DFT results

We ran r²SCAN shifted to the HSE06 gap on Cs2Ac2Ti3O10 (space group I4/mmm) and found that its ordinary refractive index at 589 nm is 2.13 and its c-axis refractive index at 589 nm is 2.18. When Na2MoF6 (space group P42/mnm) is calculated with r²SCAN+U shifted to the HSE06 gap, the ordinary refractive index at 589 nm is 1.50 and the c-axis refractive index at 589 nm is 1.52. We ran r²SCAN+rVV10 shifted to the HSE06 gap on C₁₆H₁₅Cl₂NO₂S (space group P-1) and found that its 589 nm refractive index for polarization 21° off the c-axis is 1.71, its refractive index at 589 nm in a direction 29° from the b axis is 1.75 and its 589 nm refractive index along an indicatrix axis inclined at 33° to a is 1.96. When K₃Tb₃ThSe₈ (space group R-3m) is calculated with r²SCAN+rVV10 shifted to the HSE06 gap, the ordinary refractive index at 589 nm is 2.52 and the c-axis refractive index at 589 nm is 2.29. When C₃₁H₁₆BF₁₃N₂ (space group P1) is calculated with r²SCAN+rVV10 shifted to the HSE06 gap, the refractive index at 589 nm in a direction 31° from the b axis is 1.69, the 589 nm refractive index for polarization 51° off the c-axis is 2.14 and the 589 nm refractive index along an indicatrix axis inclined at 35° to a is 5.12. We ran r²SCAN shifted to the HSE06 gap on CaEuAl3O7 (space group P21) and found that its 589 nm refractive index along an indicatrix axis inclined at 18° to a is 1.72, its 589 nm refractive index for polarization 18° off the c-axis is 1.75 and its refractive index along the b axis at 589 nm is 1.77. When C₉H₁₈ClNO₂ (space group P2₁) is calculated with r²SCAN+rVV10 shifted to the HSE06 gap, the c-axis refractive index at 589 nm is 1.58, the refractive index along the b axis at 589 nm is 1.62 and the index of refraction for 589 nm light polarized perpendicular to the bc-plane is 1.64. We ran r²SCAN+rVV10 shifted to the HSE06 gap on NaCa₂ScBr₈ (space group P2/m) and found that its 589 nm refractive index for polarization 31° off the c-axis is 1.85, its 589 nm refractive index along an indicatrix axis inclined at 30° to a is 1.88 and its refractive index along the b axis at 589 nm is 1.89. We ran r²SCAN+rVV10 shifted to the HSE06 gap on CsPdPS4 (space group I4/mcm) and found that its ordinary refractive index at 589 nm is 1.95 and its c-axis refractive index at 589 nm is 2.46. We ran r²SCAN+rVV10 shifted to the HSE06 gap on RbTl₂PaTe₄ (space group P2/m) and found that its refractive index at 589 nm nearly normal to the ab plane is 3.11, its refractive index along the b axis at 589 nm is 3.67 and its 589 nm refractive index along an indicatrix axis inclined at 9° to a is 4.14. We ran r²SCAN+U shifted to the HSE06 gap on MnV₂O₆ (space group C2/m) and found that its refractive index along the b axis at 589 nm is 2.28, its 589 nm refractive index for polarization 26° off the c-axis is 2.31 and its 589 nm refractive index along an indicatrix axis inclined at 37° to a is 2.60. We ran r²SCAN+rVV10 shifted to the HSE06 gap on C14H22N8O12 (space group P-1) and found that its 589 nm refractive index along an indicatrix axis inclined at 33° to a is 1.53, its 589 nm refractive index along an indicatrix axis inclined at 60° to a is 1.81 and its refractive index at 589 nm in a direction 38° from the b axis is 1.83.